amorphous InGaZnO4, O atom (bonded to 1 In, 1 Ga and 2 Zn; 3.32 Å from the defect) at an O vacancy (charge +2; the missing O was bonded to 1 In, 1 Ga and 1 Zn; nearest metals Ga at 2.3 Å, In at 2.5 Å, Zn at 2.7 Å, Ga at 2.7 Å and Ga at 3.2 Å) by LAK on r²SCAN geometries (remark: such values missed their lab check; a learned potential made the glass) => ¹⁷O quadrupole coupling constant (C_Q) 1.79 MHz
amorphous In-Ga-Zn oxide (In:Ga:Zn = 5:1:6), O atom (bonded to 1 In, 1 Ga and 2 Zn; 2.74 Å from the defect) at an O vacancy holding one H (charge +1; as H on metal; the missing O was bonded to 2 In and 2 Zn; nearest metals Zn at 1.9 Å, In at 2.0 Å, In at 2.2 Å, Zn at 2.4 Å and Zn at 3.0 Å) by LAK on r²SCAN geometries (remark: such values missed their lab check; a learned potential made the glass; the sign means little, as η is near 1) => ¹⁷O quadrupole coupling constant (C_Q) -2.28 MHz
amorphous In-Ga-Zn oxide (In:Ga:Zn = 4:1:1), O atom (bonded to 4 In; 3.10 Å from the defect) at interstitial H (charge -1; as H on metal; nearest metals In at 1.8 Å, In at 1.9 Å, Zn at 3.1 Å, In at 3.3 Å and Ga at 3.3 Å) by HSE06 on r²SCAN geometries (remark: such values missed their lab check; a learned potential made the glass; usually not the lowest form at this charge) => ¹⁷O quadrupole coupling constant (C_Q) 2.63 MHz
amorphous In-Ga-Zn oxide (In:Ga:Zn = 1:1:2), O atom (bonded to 2 In and 1 Ga; 3.13 Å from the defect) at an O vacancy holding two H (charge +2; as one H on metal and a hydroxyl; the missing O was bonded to 1 In and 3 Zn; nearest metals Zn at 2.0 Å, Zn at 2.0 Å, In at 2.1 Å, Zn at 2.4 Å and Zn at 3.6 Å) by LAK on r²SCAN geometries (remark: such values missed their lab check; a learned potential made the glass) => ¹⁷O quadrupole coupling constant (C_Q) 5.82 MHz
amorphous In-Ga-Zn oxide (In:Ga:Zn = 10:1:1), O atom (bonded to 3 In; 3.25 Å from the defect) at an O vacancy (charge 0; the missing O was bonded to 2 In and 1 Ga; nearest metals Ga at 1.8 Å, In at 2.1 Å, In at 2.6 Å, In at 3.1 Å and In at 3.2 Å) by LAK on r²SCAN geometries (remark: such values missed their lab check; a learned potential made the glass; it may ionize in a larger cell) => ¹⁷O quadrupole coupling constant (C_Q) 3.34 MHz
amorphous In-Ga mixed oxide with a molar In-to-Ga ratio of 1:2, O atom (bonded to 2 In and 2 Ga; 2.73 Å from the defect) at an O vacancy holding two H (charge 0; as two H on metals; the missing O was bonded to 4 Ga; nearest metals Ga at 1.6 Å, Ga at 2.1 Å, Ga at 2.3 Å, Ga at 2.3 Å and Ga at 3.2 Å) by LAK on r²SCAN geometries (remark: such values missed their lab check; a learned potential made the glass) => ¹⁷O quadrupole coupling constant (C_Q) -1.67 MHz
non-crystalline In–Ga–Zn oxide with [In]:[Ga]:[Zn] = 2:2:1, O atom (bonded to 3 In and 1 Ga; 3.67 Å from the defect) at interstitial H (charge +1; as a hydroxyl; nearest metals Ga at 2.3 Å, Ga at 2.5 Å, Ga at 2.6 Å, In at 2.7 Å and In at 3.5 Å) by HSE06 on r²SCAN geometries (remark: such values missed their lab check; a learned potential made the glass; includes a lasting rearrangement of the glass) => ¹⁷O quadrupole coupling constant (C_Q) -3.42 MHz
non-crystalline In–Ga–Zn oxide with [In]:[Ga]:[Zn] = 1:1:4, O atom (bonded to 4 Zn; 2.72 Å from the defect) at interstitial H (charge +1; as a hydroxyl; nearest metals Zn at 2.3 Å, Zn at 2.4 Å, Zn at 2.5 Å, Zn at 2.6 Å and In at 2.7 Å) by HSE06 on r²SCAN geometries (remark: such values missed their lab check; a learned potential made the glass) => ¹⁷O quadrupole coupling constant (C_Q) 1.80 MHz